First-principles data

At the ωB97X-D3(BJ) level, the exchange reaction IrH2F4(g) + AlH3(g) → IrH3F3(g) + AlH2F(g) shows a d(Al–H) of the reacting bond in the second reactant of 1.59 Å, an Al-H Mayer BO (reacting bond, reactant 2) of 0.95 and an Al Hirshfeld charge (reactant 2) of 0.49 e.